DFT results

When hexagonal La17ScZn18Si18 (space group P-62m) is calculated with PBEsol, the density is 5.85 g/cm³, the energy above competing phases is 20 meV/atom and the states at Fermi level is 0.86 per eV per atom.